Computed values

When the reaction O-H* + LaCp3 → O-La(C5H5)2* + CpH (LaCp3 = tris(cyclopentadienyl)lanthanum) at a full inhibitor layer of aniline (bound by aniline + OH* → C6H6N* + H2O; 4.2 per nm²), less one molecule per cell, on amorphous HfO2 with 6.7 OH per nm² (1.19 nm² cell, gas at 10 Pa) is calculated with transition-state theory on r²SCAN+rVV10 (remark: not checked against measurements; a surface atom is drawn up, over an unknown barrier; an unconfirmed saddle; one patch of a glass that a learned potential made; with estimated vibrations), the common logarithm of the net per-site reaction rate in s⁻¹ at 150 °C, competition from other reactions ignored is -14.3, the common logarithm of the net per-site reaction rate in s⁻¹ at 250 °C, competition from other reactions ignored is -12.0 and the common logarithm of the net per-site reaction rate in s⁻¹ at 350 °C, competition from other reactions ignored is -10.4.

We ran transition-state theory on optB88-vdW//r²SCAN+rVV10 on the reaction [C10H22Si]H* + RuO4 → [C10H22Si]ORuO2(OH)* at a full inhibitor layer of (dimethylamino)dimethyl(octyl)silane (bound by SiMe2(nOct)(NMe2) + H* → SiC10H23* + C2H7N; 2.8 per nm²), less one molecule per cell, on a-SiO2 slab with 4.1 surface OH per nm² (lateral cell area 1.45 nm², under 10 Pa of gas) (remark: not checked against measurements; one patch of a glass that a learned potential made; the reference layer relaxed to a lower form; the slab has a lower form; with estimated vibrations) and found that its common logarithm of the net per-site reaction rate in s⁻¹ at 150 °C, competition from other reactions ignored is -4.2, its common logarithm of the net per-site reaction rate in s⁻¹ at 250 °C, competition from other reactions ignored is -3.7 and its common logarithm of the net per-site reaction rate in s⁻¹ at 350 °C, competition from other reactions ignored is -4.9.

When the reaction Hf(NMe2)4 → Hf(NMe2)3* + NMe2* (Hf(NMe2)4 = tetrakis(dimethylamido)hafnium) at a full inhibitor layer of butanethiol (bound by BuSH → C4H9S* + ½ H2; 6.1 per nm²), less one molecule per cell, on bare W(110) (1.48 nm² cell, gas at 10 Pa) is calculated with transition-state theory on optB88-vdW//r²SCAN+rVV10 (remark: not checked against measurements; from a constrained structure, not a true saddle; the final products' energy is unknown; the reference layer relaxed to a lower form; with estimated vibrations), the common logarithm of the net per-site reaction rate in s⁻¹ at 150 °C, competition from other reactions ignored is -61.5, the common logarithm of the net per-site reaction rate in s⁻¹ at 250 °C, competition from other reactions ignored is -51.1 and the common logarithm of the net per-site reaction rate in s⁻¹ at 350 °C, competition from other reactions ignored is -44.0.

When the reaction Ru(tmm)(CO)3 → C7H5O3Ru* + H* (by C-H scission; Ru(tmm)(CO)3 = tricarbonyl(trimethylenemethane)ruthenium) at a full inhibitor layer of (3-aminopropyl)triethoxysilane (bound by APTES → SiC9H22NO3* + ½ H2; 1.3 per nm²) on bare Ru(0001) (1.57 nm² cell, gas at 10 Pa) is calculated with transition-state theory on r²SCAN+rVV10 (remark: not checked against measurements; assumes that the H is carried off; with estimated vibrations), the common logarithm of the net per-site reaction rate in s⁻¹ at 150 °C, competition from other reactions ignored is 2.1, the common logarithm of the net per-site reaction rate in s⁻¹ at 250 °C, competition from other reactions ignored is 1.4 and the common logarithm of the net per-site reaction rate in s⁻¹ at 350 °C, competition from other reactions ignored is 1.0.

When the reaction HfCp(NMe2)3 → C11H22HfN3* + H* (by C-H scission; HfCp(NMe2)3 = (cyclopentadienyl)tris(dimethylamido)hafnium) on pristine Cu(100) (lateral cell area 1.01 nm², under 10 Pa of gas) is calculated with transition-state theory on optB88-vdW//r²SCAN+rVV10 (remark: r2SCAN+rVV10 missed its lab check on sticking probabilities; assumes that the H is carried off; crowded by its periodic images; the adsorbed molecule has a nearly broken bond), the common logarithm of the net per-site reaction rate in s⁻¹ at 150 °C, competition from other reactions ignored is -3.7, the common logarithm of the net per-site reaction rate in s⁻¹ at 250 °C, competition from other reactions ignored is -3.4, the common logarithm of the net per-site reaction rate in s⁻¹ at 350 °C, competition from other reactions ignored is -3.6 and the common logarithm of the net per-site reaction rate in s⁻¹ at 450 °C, competition from other reactions ignored is -3.8.

We ran transition-state theory on r²SCAN+rVV10 on the reaction [C2H5O]* + Mo(cht)(CO)3 → [C2H5O]Mo(cht)(CO)2* + CO (Mo(cht)(CO)3 = tricarbonyl(cycloheptatriene)molybdenum) at a full inhibitor layer of ethanol (bound by EtOH → C2H5O* + ½ H2; 6.7 per nm²), less one molecule per cell, on clean TiN(100) surface (lateral cell area 1.78 nm², under 10 Pa of gas) (remark: not checked against measurements; a spectator ligand has slipped on or left its metal; no saddle was found; the products lie above the transition state; with estimated vibrations) and found that its common logarithm of the net per-site reaction rate in s⁻¹ at 150 °C, competition from other reactions ignored is -19.2, its common logarithm of the net per-site reaction rate in s⁻¹ at 250 °C, competition from other reactions ignored is -15.4 and its common logarithm of the net per-site reaction rate in s⁻¹ at 350 °C, competition from other reactions ignored is -12.8.

We ran transition-state theory on optB88-vdW//r²SCAN+rVV10 on the reaction MoF6 → MoF4* + F* + F* at a full inhibitor layer of ethanol (bound by EtOH → C2H5O* + ½ H2; 5.9 per nm²) on pristine Mo(110) (lateral cell area 1.54 nm², under 10 Pa of gas) (remark: not checked against measurements; an upper limit; the adsorbed precursor is ionized, so this holds only at about one per cell; the inhibitors move aside, over an unknown barrier; with estimated vibrations) and found that its common logarithm of the net per-site reaction rate in s⁻¹ at 250 °C, competition from other reactions ignored is 4.2, its common logarithm of the net per-site reaction rate in s⁻¹ at 400 °C, competition from other reactions ignored is 4.1 and its common logarithm of the net per-site reaction rate in s⁻¹ at 550 °C, competition from other reactions ignored is 4.1.